DFT results

* TaNb4Fe (space group C2/m): HSE06 formation energy per atom 0.07 eV/atom
* (100) Ti2Pt3Zn surface (space group C2/m), thickness t = 12.3 Å: r2SCAN+rVV10 (remark: doubtful: it includes the strain energy of another functional's geometry) surface energy 2.27 J/m2
* Cd5Hg3Te8 (space group Cm), gallium on the mercury site (site 3 of 3), site fraction 1/9: r2SCAN+D3(BJ) calculated HOMO-LUMO gap 0.000 eV
* (010) Sc5BiSe4 surface (space group Immm), thickness t = 8.3 Å: SevenNet-0 (machine-learned potential) surface energy 0.36 J/m2
* (010) BaSrCdPBi surface (space group Cmc2_1), thickness t = 17.0 Å: rMS-RPBEl E_vac − EF 2.03 eV
* VPt12Zn3 (space group P4/mmm): r²SCAN lattice parameter a 3.894 angstrom, c lattice constant 15.57 angstrom
* PbSnTe2 (space group Amm2), two-dimensional crystal, N = 2 layers: rSCAN (remark: doubtful) conduction band minimum below the vacuum level 3.24 eV
* (110) Ti4NiZn surface (space group P4/mmm), thickness t = 8.4 Å: WC electronic DOS in a window of about ±0.2 eV centered on the Fermi energy 1.029 states/eV per atom, spin polarization P close to the Fermi level 7.27 %, maximum local spin moment 1.116 μB